PBEsol run on wolframite-type ZnMoO4, point defect H_{O} (2-fold site), 1 in 16 (remark: doubtful: two programs disagree under PBEsol) finished: maximum local spin moment = 0.421 μB
PET-OMAD-S (machine-learned potential) run on trigonal ScZr3Zn8 (P3m1, #156), point defect Ta_{Zr} (next to 12 Zn and 4 Zr), 1 in 9 finished: substitutional energy = 0.77 eV
r2SCAN+rVV10 run on tetragonal PbO (P4/nmm, #129), point defect Re_{Pb}, 1 in 16 (remark: doubtful) finished: net spin magnetic moment per cell = 2.852 μB, maximum local spin moment = 2.177 μB
mBEEF run on Ti4NbNi3Ge4 (Pm), neutral Ni vacancy (3-fold site), 24-atom cell, from the pure elements (remark: doubtful: it includes the strain energy of another functional's geometry) finished: energy of formation = 2.10 eV